Q: What does r2SCAN ΔSCF on r2SCAN+rVV10 geometries give for a surface Hf atom (bonded to 4 O, and to 2 Cl of the adsorbate; 0.8 Å below the adsorbate-free surface's top heavy atom) beside intact adsorbed HfCl4 on pristine monoclinic HfO2(001) (at a coverage of 0.95/nm²) (remark: its lab check passed, but had no case like this; the surface is metastable, as it has a lower form; partly dissociated, with a bond stretched by over 18%; its calibration, in a metal, may not carry over; a bond of the surface opens; less sure for a transition metal in a compound)?
A: The BE(Hf 4f7/2) relative to E_vac of the surface prior to adsorption (single-line experimental calibration) is 22.41 eV.